Cs₄Au₃Ag (space group #25) was studied in N12, where its computed gap between filled and empty levels equals 0.000 eV.

Bi₅SbS₄Te₅ (space group #8) was studied in HISS+SOC (remark: doubtful: the gap is so narrow that the bands may be inverted), where its electron effective mass equals 0.13 m_e.